Simulation summary

ordered K₂Te₁.₅S₁.₅ [P1] by r²SCAN+rVV10 → bulk modulus B 20 GPa
TiSnO₄ [Cmm2] by r²SCAN → bulk modulus B 192 GPa
TbBiV2W2O12 [Pc] by r²SCAN+U → bulk modulus B 155 GPa
Dy₂HfRu₃ [P4/mmm] by PBEsol → bulk modulus B 154 GPa